crystal; system; method; electronic permittivity; measured
chalcopyrite ZnSiAs₂; using r2SCAN+D4 cell and atomic positions; DFT (r2SCAN); 10.9; electronic permittivity 10.308 (in the basal plane)